[r2SCAN meta-GGA] Nb2CrMn in Fm-3m, neutral Nb-on-Cr antisite, 32-atom cell: density of states within about 0.4 eV of the Fermi level = 0.775 states/eV per atom
[r2SCAN meta-GGA] HfTiCr6C4N4 in P-1: density of states within about 0.4 eV of the Fermi level = 0.490 states/eV per atom, energy of mixing from HfCr3C2N2 and TiCr3C2N2 in the C2/m structure = 6.401 meV/atom
[SOGGA11] LaAuZn2Si in C2: density of states within about 0.4 eV of the Fermi level = 0.379 states/eV per atom
[GGA-PBEsol] HfPt7 in C2/m, point defect v_Hf[0], 32-site supercell: density of states within about 0.4 eV of the Fermi level = 0.916 states/eV per atom
[LDA (VWN)] YPd6Sb in P4/mmm: density of states within about 0.4 eV of the Fermi level = 0.454 states/eV per atom
[AM05] V2Mn3Ru3 in R3m (remark: doubtful): density of states within about 0.4 eV of the Fermi level = 0.906 states/eV per atom, spin polarisation near the Fermi level = 43.56 %, largest spin moment on one atom = 3.211 μB
[GGA-PBEsol] EuBi2O4Br in P4/mmm, point defect Ca_Eu, site fraction 1/4: density of states within about 0.4 eV of the Fermi level = 0.508 states/eV per atom, spin polarisation near the Fermi level = 90.80 %, net spin moment of the cell = 17 μB, largest spin moment on one atom = 5.970 μB
[r2SCAN meta-GGA] Ca3Pd7Ag2 in C2/m, neutral Pd vacancy (7-fold site), 36-atom cell: density of states within about 0.4 eV of the Fermi level = 0.412 states/eV per atom
[AM05] Ti2Cu3Al in P63/mmc, Ga substituting for Al, 1 in 6: density of states within about 0.4 eV of the Fermi level = 0.951 states/eV per atom, spin polarisation near the Fermi level = 17.70 %, net spin moment of the cell = 15.98 μB, largest spin moment on one atom = 0.951 μB
[GGA-PBEsol] RuPd3SiGe3 in Pm: density of states within about 0.4 eV of the Fermi level = 0.312 states/eV per atom, energy of mixing from RuPd3Ge4 and RuPd3Si4 in the Pm structure = 9.350 meV/atom
[GGA-PBEsol] SrZn4Ge3 in P4/mmm: density of states within about 0.4 eV of the Fermi level = 0.225 states/eV per atom, shear modulus (Hill average) = 23.26 GPa, Young's modulus (Hill average) = 62.53 GPa, elastic constant C11 = 90.14 GPa, elastic constant C12 = 54.37 GPa, elastic constant C13 = 53.15 GPa
[HSE06 hybrid DFT] rock-salt YbAs, point defect Y_Yb, site fraction 1/16: density of states within about 0.4 eV of the Fermi level = 0.989 states/eV per atom
[r2SCAN meta-GGA] Hf3GaC in Cmcm, point defect Mn_Hf (14-fold site), doped with 16.7% manganese: density of states within about 0.4 eV of the Fermi level = 0.477 states/eV per atom, spin polarisation near the Fermi level = -15.09 %, net spin moment of the cell = 2.454 μB, largest spin moment on one atom = 3.175 μB
[DFT-LDA] AuAg2Sn2 in I4mm: density of states within about 0.4 eV of the Fermi level = 0.365 states/eV per atom
[OFR2] Ti3GaN2 in P63/mmc: density of states within about 0.4 eV of the Fermi level = 0.487 states/eV per atom
[r2SCAN meta-GGA] CaAg2ZnF8 in C2/m: density of states within about 0.4 eV of the Fermi level = 0.408 states/eV per atom
[r2SCAN+SOC] SrRh6GeAs3 in P-6m2, point defect P_As, site fraction 1/9: density of states within about 0.4 eV of the Fermi level = 0.449 states/eV per atom
[GGA-PBEsol] NbWAlC in P-3m1, point defect Al_Nb[0], 32-site supercell: density of states within about 0.4 eV of the Fermi level = 0.408 states/eV per atom
[GGA-PBEsol] CaIn2Bi in P4/mmm, point defect Ca_Bi[0], 32-site supercell: density of states within about 0.4 eV of the Fermi level = 0.455 states/eV per atom
[r2SCAN meta-GGA] Nb5Se4 in I4/m, point defect Gd_Nb (12-fold site), site fraction 1/15: density of states within about 0.4 eV of the Fermi level = 0.539 states/eV per atom, spin polarisation near the Fermi level = -0.93 %, net spin moment of the cell = 7.149 μB, largest spin moment on one atom = 6.851 μB
[DFT-LDA] Cu9Al2Ge in P4/mmm, point defect O_i[0], 48-site supercell: density of states within about 0.4 eV of the Fermi level = 0.288 states/eV per atom
[GGA-PBEsol] NiCuAl2 in Fm-3m: density of states within about 0.4 eV of the Fermi level = 0.232 states/eV per atom
[GGA-PBEsol] B2 PdCu, point defect Pt_Cu, site fraction 1/16 (remark: doubtful): density of states within about 0.4 eV of the Fermi level = 1.008 states/eV per atom
[r2SCAN+SOC] NbTi2Si2C5 in P3m1: density of states within about 0.4 eV of the Fermi level = 0.310 states/eV per atom
[GGA-PBEsol] V3P in Pm-3n (remark: doubtful: the average over energy may be far from the value at the Fermi level itself, and can even change the other way): density of states within about 0.4 eV of the Fermi level = 0.787 states/eV per atom
[r2SCAN meta-GGA] Hf4NiSi in I422, point defect Pt_Ni, site fraction 1/4 (remark: doubtful: the average over energy may be far from the value at the Fermi level itself, and can even change the other way): density of states within about 0.4 eV of the Fermi level = 0.973 states/eV per atom
[r2SCAN+SOC] Sc2ZnAl3 in R-3m: density of states within about 0.4 eV of the Fermi level = 0.628 states/eV per atom
[DFT-LDA] Cu2ZnGeS2Te2 in Fmm2, point defect Al_Ge, site fraction 1/4: density of states within about 0.4 eV of the Fermi level = 0.186 states/eV per atom
[GGA-PBEsol] Ga2Al4N5P in P3m1, neutral Al vacancy (site 3 of 4), 36-atom cell: density of states within about 0.4 eV of the Fermi level = 0.170 states/eV per atom
[r2SCAN meta-GGA] Zr8N2O3 in C2/m, point defect Hf_Zr (next to 1 N and 3 O), site fraction 1/16: density of states within about 0.4 eV of the Fermi level = 0.396 states/eV per atom
[r2SCAN meta-GGA] C15 TaCo2 in Fd-3m, point defect Pt_Ta, site fraction 1/8: density of states within about 0.4 eV of the Fermi level = 1.081 states/eV per atom, spin polarisation near the Fermi level = -14.86 %, net spin moment of the cell = 25.08 μB, largest spin moment on one atom = 1.662 μB
[HSE06 hybrid DFT] V2Ni10AsP in I4/mmm: density of states within about 0.4 eV of the Fermi level = 0.279 states/eV per atom, spin polarisation near the Fermi level = 42.13 %, largest spin moment on one atom = 1.623 μB